DFT results

With r2SCAN, we obtain for the 155Gd Mössbauer effect in Cu2GdGe2 in I4/mmm an isomer shift against a source in SmPd3 (Gd) of 0.65 mm/s, a quadrupole coupling (Gd) of 1.23 mm/s, a field gradient Vzz (Gd) of 2.80 ×10²¹ V/m² and a field gradient's asymmetry (Gd) of 0.00.